Calculated properties

When the reaction Ir(MeCp)(cod)* → Ir(cod)* + (MeCp)* on Ir(211) precovered with 5.5 H per nm² (1.82 nm² cell, cod: 1,5-cyclooctadiene) is calculated with optB88-vdW//rev-vdW-DF2 (remark: the same calculation in rev-vdW-DF2 missed its lab check on clean surfaces' barriers; any barrier to entering the layer is left out), the saddle-point energy with respect to the gaseous reactant is -3.01 eV.
We ran DD-PBE0 on HSE06 geometries on a B–N defect pair (BMg–NO) in B1 MgO (charge -1, spin 1/2, about Cs symmetry, nucleus: O with 5 Mg at 1.97 to 2.05 Å, 2.89 Å from the atom with the most spin) (remark: this charge is never the stable one) and found that its isotropic hyperfine interaction with the oxygen-17 nucleus is -34.5 MHz, its anisotropic ¹⁷O hyperfine coupling constant b (A∥ = a + 2b) is -4.37 MHz, its nuclear quadrupole coupling constant of ¹⁷O is 1.66 MHz and its N↑ − N↓ in the atom's Voronoi cell is 0.039 electrons.
When an O atom (bonded to 1 In, 1 Ga and 1 Zn at 1.80 to 2.14 Å) in amorphous multicomponent oxide with In, Ga and Zn cations in a mole ratio of 1:2:1 (no defects, quench #8) is calculated with LAK on r²SCAN geometries (remark: such values missed their lab check; a learned potential made the glass), the ¹⁷O C_Q is 4.93 MHz.
When the short-circuited Rh/o-Hf₀.₅Zr₀.₅O₂/Rh heterostructure (polar Pca2_1 phase, all layers (111)-oriented) (6 cation planes thick, ordered alloy, fcc Rh strained to fit the film, abrupt single-domain model, polarization counted from cubic fluorite, with 1/2 N added for each outermost cation at its top interface, polarized away from the top interface) is calculated with HSE06 band edges on the r²SCAN+rVV10 line-up (remark: this method missed its lab check), the electron injection barrier at the electrode from which the polarization points away is 3.09 eV, the conduction-band offset from the electrode Fermi level (P toward the interface) is 2.61 eV, the hole barrier Φ_h at the interface with negative bound polarization charge is 2.66 eV and the p-type SBH (polarization into the interface) is 3.14 eV.
When the reaction Si₃H₈* → SiH₃SiHSiH₃* + H* on Si-terminated CoSi₂(111) precovered with 3.6 CO per nm² (supercell area of 1.12 nm²) is calculated with harmonic transition-state theory on r²SCAN+rVV10//rev-vdW-DF2 (remark: the same calculation in rev-vdW-DF2 missed its lab check on clean surfaces' barriers; any barrier to entering the layer is left out), the log₁₀ of the reaction probability per gas-surface collision at 300 °C, without blocking by the layer is -4.6.
When the etch step H2O2(g) → H2O (near the surface, with no covalent bond to it) + O (on the site's neighbour Si and a further Si), with the surface's Si-Si parted (the first reaction of H2O2 near the Si-Si back bond of (*Si)2(*SiH)SiH; biaxially strained by -2%) on Si(100)-2×1 with the dangling bond of every dimer atom saturated by one H (cell area 1.14 nm²) is calculated with rev-vdW-DF2//r²SCAN+rVV10 (remark: not checked against measurements; a structure isn't fully relaxed), the energy change on forming the product from the separated reactants is -2.46 eV.
When zinc blende Zn₀.₆₇Mg₀.₃₃O doped with Si on 2.08% of cation sites, charge-compensated by cation vacancies on 2.08% of cation sites (unstressed, disorder represented by a single Zn₃₀Mg₁₆SiO₄₈ quasirandom cell) is calculated with r²SCAN+rVV10, the cell volume per cation is 23.35 Å³.
When a Sn–Li defect pair (Sn_Si–Liᵢ) in quartz (SiO₂) in No. 154 (charge 0, spin 1/2, about C1 symmetry, nucleus: O with 2 Si at 1.61 Å, 3.24 Å from the atom with the most spin) is calculated with PBEsol on HSE06 geometries, the isotropic hyperfine interaction with the oxygen-17 nucleus is -30.3 MHz, the anisotropic ¹⁷O hyperfine coupling constant b (A∥ = a + 2b) is -3.19 MHz, the nuclear quadrupole coupling constant of ¹⁷O is -5.23 MHz and the N↑ − N↓ in the atom's Voronoi cell is 0.053 electrons.
When a La–W defect pair (LaZr–WHf) in HfZrO₄ in No. 7 (polar orthorhombic phase, Hf and Zr in alternate (001) planes, charge 0, spin 1/2, about C1 symmetry, nucleus: La with 8 O at 2.29 to 2.89 Å, part of the defect, 3.74 Å from the atom with the most spin) is calculated with DD-PBE0 on HSE06 geometries, the N↑ − N↓ in the atom's Voronoi cell is 0.001 electrons.
We ran HSE on diffusion of interstitial In in θ-Al₂O₃ in No. 12 (path: the lowest for long-range travel along one line, charge +1) (remark: a rival form or path lies close; not checked against measurements) and found that its migration volume ΔV_m = ∂E_m/∂P is -5.9 Å³, its biaxial strain sensitivity of the activation energy for migration, (001) plane, tension positive is 10 meV/% and its dE_m/dε (uniaxial stress ∥ [100], tensile ε > 0) is 25 meV/%.
We ran HSE06 on r²SCAN geometries on an O atom (bonded to 3 Ga; 3.08 Å from the defect) at an O vacancy holding one H (charge -1; as H on metal; the missing O was bonded to 3 Ga; nearest metals Ga at 1.8 Å, Ga at 1.8 Å, Ga at 1.9 Å, Zn at 3.6 Å and Ga at 3.6 Å) in amorphous Ga-Zn oxide (Ga:Zn = 5:1) (remark: such values missed their lab check; a learned potential made the glass; metals trap two of the electrons) and found that its ¹⁷O C_Q is 5.59 MHz.
We ran r²SCAN-D4//ωB97X-D3(BJ) on the gas-phase abstraction Al(C2H5)3 + F → Al(CH3CH)(C2H5)2 + HF (remark: the same calculation in ωB97M-V missed its lab check on activation energies; the saddle lies below the separated products) and found that its enthalpy of the doublet transition state relative to the separated reactants at 298 K is -216.7 kJ/mol.
When HF₂⁻ attack on an In(OH)F(H₂O)-NHIn(OH)₂(H₂O) cluster representing InN with In–N bond rupture in aqueous medium (3 extra explicit H2O, [etchant] = 1 M, incoming ligand coordinates to the metal first) is calculated with ωB97M-V/C-PCM//B3LYP-D4 (remark: this method missed its lab check; includes the metal's uptake of water; the metal may hold too few waters; forms with a further bridge, which can be much lower, were left out), the Gibbs free energy of the reactant complex relative to the separated reactants at 25 °C is -80.1 kJ/mol and the Gibbs free energy change from the isolated reactants to the first transition state, where the indium–fluorine bond forms and the indium–oxygen bond breaks, at 25 °C is -53.3 kJ/mol.
We ran r²SCAN+rVV10 on the reaction Si-O + NH3 → Si-NH2 + H-O of one molecule with one Si-O bond in HfSiO₄ (amorphous) (before the molecule arrives, at one 1.6 Å bond selected for its low-energy transition state, attacked Si coordinated to 4 O, leaving O to 2 Si at 130° to that bond) (remark: a learned potential made the glass) and found that its net Bader charge of the silicon atom under attack is 3.25 e and its net atomic charge of the leaving O from Bader analysis is -1.63 e.
When brittle cleavage along a (100) sheet of Mg solutes occupying Cu lattice sites in Cu in No. 225 (Mg coverage 3.92 atoms nm⁻² or 1 per 4 primitive 1×1 cells, no net cell charge, cleavage through a 1.79 Å interlayer gap) is calculated with r²SCAN+rVV10 on r²SCAN geometries (remark: the same calculation in r2SCAN missed its lab check), the change in relaxed work of separation per Mg atom (bulk-to-surface segregation energy, negative if embrittling) is -0.82 eV and the relaxed (W_sep − W_sep,pure)/W_sep,pure is -12.6 %.
We ran ωB97M-V//r²SCAN+rVV10 on the ligand transfer F* + In(CH3)3 → CH3* + InF(CH3)2, which hands CH3 to a top Li atom (originally bonded to 5 F) on (100) LiF surface (1.18 nm² supercell) (remark: not checked against measurements; the ligand ends on another atom) and found that its ΔE_rxn (separated reactants → separated products) is 2.31 eV.